Task: estimate the HSE06+BSE result for ordered Sn₀.₅Si₀.₅O₂ [P312, #149].
Answer: binding energy E_bind of the lowest momentum-direct exciton 0.988 eV, optical gap (lowest bright exciton) 2.845 eV and real part of the complex refractive index at 589 nm with excitonic effects 1.689